First-principles data

According to ωB97M-V/SMD//B3LYP-D4 with no outer waters, the aqueous species CeCl2(H2O)6²⁺ (square antiprismatic, singlet) has a Ce–Cl Wiberg bond index of 1.06, a lowest Ce–OH2 Wiberg bond index of 0.39 and a largest Ce–water Wiberg bond order of 0.42.
According to ωB97M-V/SMD//B3LYP-D4 with no outer waters, the aqueous species CeCl(H2O)7²⁺ (dodecahedral, doublet) has a Ce–Cl Wiberg bond index of 0.62, a lowest Ce–OH2 Wiberg bond index of 0.29 and a largest Ce–water Wiberg bond order of 0.32.